DFT results

3C-carborundum in No. 216, interstitial Mn (Mnᵢ) diffusion, path: the lowest for long-range travel, charge +1 by r2SCAN (remark: a change of spin could lower the barrier; not checked against measurements) => lowest principal value of the elastic dipole difference, saddle point minus orientation-averaged ground state (positive = expansive) -3.2 eV, intermediate principal value of the saddle-point elastic dipole tensor relative to the orientation-averaged ground state (positive = expansive) 8.5 eV, largest principal value of the saddle-point elastic dipole tensor relative to the orientationally averaged ground-state dipole tensor (positive for lattice expansion) 27.3 eV
cubic yttrium sesquioxide in No. 206, interstitial Hf (Hfᵢ) diffusion, path: the lowest for long-range travel, charge +2 by r2SCAN (remark: not checked against measurements) => lowest principal value of the elastic dipole difference, saddle point minus orientation-averaged ground state (positive = expansive) -6.7 eV, intermediate principal value of the saddle-point elastic dipole tensor relative to the orientation-averaged ground state (positive = expansive) 4.2 eV, largest principal value of the saddle-point elastic dipole tensor relative to the orientationally averaged ground-state dipole tensor (positive for lattice expansion) 16.4 eV
BN in F-43m, Ar migration by the interstitial mechanism, path: the lowest for long-range travel, charge 0 by HSE06 (remark: a rival form or path lies close; not checked against measurements) => lowest principal value of the elastic dipole difference, saddle point minus orientation-averaged ground state (positive = expansive) -27.5 eV, intermediate principal value of the saddle-point elastic dipole tensor relative to the orientation-averaged ground state (positive = expansive) -4.3 eV, largest principal value of the saddle-point elastic dipole tensor relative to the orientationally averaged ground-state dipole tensor (positive for lattice expansion) 37.9 eV
rhombohedral perovskite lanthanum aluminium oxide, interstitial Ga (Gaᵢ) diffusion, path: the lowest for long-range travel along one line, charge +3 by r2SCAN (remark: rough, as the host's stress is far from linear; a rival form or path lies close; not checked against measurements) => lowest principal value of the elastic dipole difference, saddle point minus orientation-averaged ground state (positive = expansive) -4.4 eV, intermediate principal value of the saddle-point elastic dipole tensor relative to the orientation-averaged ground state (positive = expansive) -3.4 eV, largest principal value of the saddle-point elastic dipole tensor relative to the orientationally averaged ground-state dipole tensor (positive for lattice expansion) 28.4 eV
cubic scandium sesquioxide in No. 206, interstitial Zr (Zrᵢ) diffusion, path: the lowest for long-range travel, charge +4 by r2SCAN (remark: not checked against measurements) => lowest principal value of the elastic dipole difference, saddle point minus orientation-averaged ground state (positive = expansive) 4.2 eV, intermediate principal value of the saddle-point elastic dipole tensor relative to the orientation-averaged ground state (positive = expansive) 10.7 eV, largest principal value of the saddle-point elastic dipole tensor relative to the orientationally averaged ground-state dipole tensor (positive for lattice expansion) 13.2 eV
Si2N2O in Cmc21, K migration by the interstitial mechanism, path: the lowest for long-range travel along one line, charge +1 by HSE06 (remark: not checked against measurements) => lowest principal value of the elastic dipole difference, saddle point minus orientation-averaged ground state (positive = expansive) -4.9 eV, intermediate principal value of the saddle-point elastic dipole tensor relative to the orientation-averaged ground state (positive = expansive) -0.6 eV, largest principal value of the saddle-point elastic dipole tensor relative to the orientationally averaged ground-state dipole tensor (positive for lattice expansion) 8.4 eV
quartz-type germanium(IV) oxide, interstitial Ag (Agᵢ) diffusion, path: the lowest for long-range travel along one line, charge +1 by PBEsol (remark: not checked against measurements) => lowest principal value of the elastic dipole difference, saddle point minus orientation-averaged ground state (positive = expansive) -3.0 eV, intermediate principal value of the saddle-point elastic dipole tensor relative to the orientation-averaged ground state (positive = expansive) 0.4 eV, largest principal value of the saddle-point elastic dipole tensor relative to the orientationally averaged ground-state dipole tensor (positive for lattice expansion) 4.2 eV
zinc-blende ZnS, interstitial Li (Liᵢ) diffusion, path: the lowest for long-range travel, charge +1 by r2SCAN (remark: not checked against measurements) => lowest principal value of the elastic dipole difference, saddle point minus orientation-averaged ground state (positive = expansive) -0.9 eV, intermediate principal value of the saddle-point elastic dipole tensor relative to the orientation-averaged ground state (positive = expansive) 1.5 eV, largest principal value of the saddle-point elastic dipole tensor relative to the orientationally averaged ground-state dipole tensor (positive for lattice expansion) 1.5 eV